DFT results

| compound | space group | method | r2SCAN+SOC band gap [eV] |
|---|---|---|---|
| calcium beryllium nitride CaBe2N2 | I4/mcm, no. 140 | r2SCAN+SOC | 2.91 |
| rubidium potassium gold sulfide RbKAu2S2 | Amm2, no. 38 | r2SCAN+SOC | 2.19 |